First-principles data

formula & case & method & remark & result \\
\hline
amorphous phase of HfAl2O5 & reaction Al-O + NH3 → Al-NH2 + H-O of one molecule with one Al-O bond, at the product geometry, for one 1.85 Å bond chosen as representative, which had 5 O around the attacked Al and 3 Al around the leaving O, at 100° and 131° to the bond & r2SCAN+rVV10 & a learned potential made the glass; other bonds change too & internuclear distance r between the attacked aluminum and the leaving oxygen 3.33 Å; distance between the attacked Al and the N of the molecule 1.95 Å; interatomic distance between the reacting molecule's N and the migrating H 2.96 Å; r(leaving O···transferred H) 1.19 Å \\
amorphous phase of Al2O3 & reaction Al-O + H2O → Al-OH + H-O of one molecule with one Al-O bond, in the pre-reaction complex at one representative 1.79 Å Al–O bond, attacked Al coordinated by 4 O, leaving O by 3 Al at 125° and 134° to that bond & r2SCAN+rVV10 & a learned potential made the glass; other bonds change too & internuclear distance r between the attacked aluminum and the leaving oxygen 1.81 Å; distance between the attacked Al and the O of the molecule 2.89 Å; interatomic distance between the reacting molecule's O and the migrating H 1.07 Å; r(leaving O···transferred H) 2.63 Å \\
amorphous phase of Al2SiO5 & reaction Al-O + H2O → Al-OH + H-O of one molecule with one Al-O bond, after reaction at one 1.92 Å bond chosen for a low-lying TS, a site with 5 O neighbors on the attacked Al and 3 Al on the leaving O, at 124° and 127° to the bond & r2SCAN+rVV10 & a learned potential made the glass; other bonds change too & internuclear distance r between the attacked aluminum and the leaving oxygen 2.61 Å; distance between the attacked Al and the O of the molecule 1.86 Å; interatomic distance between the reacting molecule's O and the migrating H 3.13 Å; r(leaving O···transferred H) 1.01 Å \\
amorphous Zr2Al2O7 & reaction Al-O + HF → Al-F + H-O of one molecule with one Al-O bond, at one 1.76 Å bond picked for a low product, with the attacked Al bonded to 4 O, and the leaving O to 3 Al at angles of 116° and 141° to the bond, in the product & r2SCAN+rVV10 & a learned potential made the glass; other bonds change too; the molecule splits at another bond first; the attacked bond doesn't fully break & internuclear distance r between the attacked aluminum and the leaving oxygen 1.90 Å; distance between the attacked Al and the F of the molecule 1.76 Å; interatomic distance between the reacting molecule's F and the migrating H 2.39 Å; r(leaving O···transferred H) 1.00 Å \\
amorphous phase of Al3O3N & reaction Al-O + H2O → Al-OH + H-O of one molecule with one Al-O bond, at one 1.77 Å bond picked for a low product, with the attacked Al bonded to 3 O and 1 N, and the leaving O to 3 Al at angles of 92° and 134° to the bond, in the product & r2SCAN+rVV10 & a learned potential made the glass; other bonds change too; the molecule splits at another bond first & internuclear distance r between the attacked aluminum and the leaving oxygen 2.97 Å; distance between the attacked Al and the O of the molecule 1.77 Å; interatomic distance between the reacting molecule's O and the migrating H 2.56 Å; r(leaving O···transferred H) 0.97 Å \\